Simulation summary

compound, space group, theory, permittivity at 633 nm (ε1), permittivity at 633 nm (ε2)
Ba5Ga5Sn, P-6m2, r²SCAN, 4.7, 21